Simulation summary

BaB₃C₂N (C2, #5); r2SCAN; bulk modulus: 111 GPa
YAlB₄ (011) (Pbam, #55); r2SCAN; work function: 3.74 eV
MgB2C6 (P21/c); r2SCAN; density: 2.27 g/cm³; energy above competing phases: 58 meV/atom; cohesive energy: 6.71 eV/atom
MoIrAl₃ (I4mm, #107); r2SCAN; formation energy: -0.46 eV per atom
MgCrN₂ (Pna2₁, #33); r2SCAN; largest atomic moment: 1.69 μB; magnetisation: 0.50 T; size of the spin polarisation at Fermi level: 100 %; lead of parallel spins over the best other order: 46.9 meV per magnetic atom
Ti₂SiO₆ (Pnma, #62); r²SCAN+rVV10; volume: 10.8 Å³ per atom
YBiCoO₆ (Pbcn, #60); r²SCAN+U+rVV10; volume: 12.3 Å³ per atom
CaMg3Nb5 (C2/m); r2SCAN; density: 4.88 g/cm³; energy above competing phases: 75 meV/atom; cohesive energy: 4.34 eV/atom; states at Fermi level: 0.97 per eV per atom
AlMoO₃(PO₄) (P1, #1); r²SCAN+rVV10; volume: 14.4 Å³ per atom
BaTcO3 (Pm-3m); r2SCAN; largest atomic moment: 1.50 μB; magnetisation: 0.00 T; lead of parallel spins over the best other order: -412.2 meV per magnetic atom
LuVRu₄Sn₂ (P4/mmm, #123); r2SCAN; magnetic moment: 0.00 μB per atom
Ga2B (P2); r2SCAN; density: 5.39 g/cm³; energy above competing phases: 90 meV/atom; cohesive energy: 3.87 eV/atom; states at Fermi level: 0.19 per eV per atom